DFT results

- RbTlAlF5 (P-6m2): r2SCAN energy of formation -3.18 eV/atom
- hexagonal CsCoBr3 (P6_3/mmc): r2SCAN+U+rVV10 energy of formation -1.28 eV/atom
- tetragonal Pb3O2S (I4/mmm): r2SCAN energy of formation -0.87 eV/atom
- tetragonal CrTcI6 (P4_2/m): r2SCAN+rVV10 energy of formation -0.36 eV/atom